Calculated properties

| compound | space group | case | method | remark | substitutional energy [eV] |
|---|---|---|---|---|---|
| Pt6CuSb | Fm-3m | Ge replacing Sb (GeSb), 1 in 4 | r2SCAN meta-GGA | - | -0.33 |
| In3Au3PdSn2 | P3m1 | Sb replacing Sn (SbSn) (10-fold site), 1 in 8 | r2SCAN+SOC | doubtful: it includes the strain energy of another functional's geometry | 0.31 |
| TiPdGe | P31m | Ru replacing Pd (RuPd), 1 in 9 | rev-vdW-DF2 | doubtful: it includes the strain energy of another functional's geometry | 0.33 |
| Nb2AsP | C2 | Zr substituting for Nb (site 3 of 5), 1 in 16 | HSE06 hybrid DFT | doubtful: it includes the strain energy of another functional's geometry | -0.30 |
| HfPtS2Se2 | P3m1 | As substituting for Se (next to 3 Pt), 1 in 8 | r2SCAN+D3(BJ) | - | 0.96 |
| Ti4InC2P | P-6m2 | Mg replacing Ti (MgTi) (site 2 of 2), 1 in 16 | r2SCAN meta-GGA | - | 2.22 |
| EuPt4In | F-43m | Sr replacing Eu (SrEu), 1 in 4 | MACE-MPA-0 (machine-learned potential) | - | 0.48 |
| HfZrTi2N4 | R-3m | W substituting for Hf, 1 in 4 | rev-vdW-DF2 | doubtful: it includes the strain energy of another functional's geometry | 3.65 |
| beta-SeO2 | Pmc21 | Ag substituting for Se (site 2 of 2), 1 in 8 | r2SCAN+rVV10 | - | 2.87 |
| WAlO4 | Cmmm | In substituting for W, 1 in 4 | AM05 | doubtful: it includes the strain energy of another functional's geometry | 2.45 |
| chalcopyrite ZnGeAs2 | I-42d | In replacing Ge (InGe), 1 in 10 | r2SCAN meta-GGA | doubtful | 0.02 |
| Pd2In | Pnma | Au replacing Pd (AuPd) (site 1 of 2), 1 in 16 | DFT (PBEsol) | - | 0.32 |
| MgPd14Sb | P4/mmm | Cd substituting for Pd (site 1 of 5), 1 in 28 | vdW-DF-cx | doubtful: it includes the strain energy of another functional's geometry | -0.93 |
| NbRh | P4/mmm | Cu substituting for Rh, 1 in 16 | DFT (PBEsol) | doubtful | 0.91 |
| Y2Rh3Au | R-3m | Cd substituting for Au, 1 in 4 | BEEF-vdW | doubtful: it includes the strain energy of another functional's geometry | 0.68 |
| β-Mn-type Mo3Al2C | - | Tl replacing Al (TlAl), 1 in 8 | DFT (PBEsol) | - | 1.89 |
| FeAg3C6N6 | P-31m | B substituting for C, 1 in 12 | vdW-DF2 | doubtful: it includes the strain energy of another functional's geometry | 1.40 |
| Ba2MgGa7 | P-4m2 | Ag replacing Mg (AgMg), 1 in 4 | DFT (PBEsol) | - | 0.13 |
| Ag5CuAl4 | Pm | Au substituting for Ag (site 4 of 5), 1 in 20 | optPBE-vdW | doubtful: it includes the strain energy of another functional's geometry | -0.47 |
| SrV2O5 | Pmmn | Fe replacing vanadium (Fe_V), 1 in 8 | vdW-DF2 | doubtful: it includes the strain energy of another functional's geometry | 3.44 |
| Ba2SH2 | P-3m1 | Sb replacing S (SbS), 1 in 6 | r2SCAN meta-GGA | - | 3.86 |
| Sc2Se3 | C2/c | Ti substituting for Sc (site 1 of 2), 1 in 12 | r2SCAN meta-GGA | - | 1.88 |
| SnGe3Si10 | R3m | P replacing Si (PSi) (site 7 of 10), 1 in 30 | DFT (PBEsol) | - | 0.23 |
| ScRh2Ni | P4/mmm | Ir replacing Rh (IrRh), 1 in 16 | SCAN+rVV10 | doubtful: it includes the strain energy of another functional's geometry | -0.08 |